Calculated properties

Within GGA-PBEsol, the nonpolar orthorhombic Pbcn polymorph of HfO2 at cation fractions of 6.25% Ca and 6.25% W (cell and ions relaxed to zero stress, single Hf28Ca2W2O64 SQS cell) (remark: not checked against measurements) is found to have an energy relative to the polar Pca21 phase of 44.8 meV per formula unit. Within GGA-PBEsol, ZrO2:Si,Ce (6.25 and 6.25 cat%, respectively) in the monoclinic P21/c phase (cell and ions relaxed to zero stress, single Zr28Si2Ce2O64 SQS cell) (remark: not checked against measurements; the monoclinic phase is strongly distorted) is found to have an energy relative to the polar Pca21 phase of -55.9 meV per formula unit.